* low-density non-crystalline InGaZnO4 (mass density 4.75 g/cm³), O atom (bonded to 1 In and 2 Ga; 3.73 Å from the defect) at interstitial H (charge -1; as a hydroxyl; nearest metals Zn at 2.5 Å, In at 2.6 Å, Zn at 2.6 Å, In at 3.0 Å and Zn at 3.0 Å): r²SCAN (remark: such values missed their lab check; a learned potential made the glass; it may ionize in a larger cell; metals trap two of the electrons, and in HSE06 such forms are almost never as stable as charge +1) ¹⁷O NMR quadrupolar coupling parameter C_Q 5.96 MHz, EFG asymmetry parameter η 0.35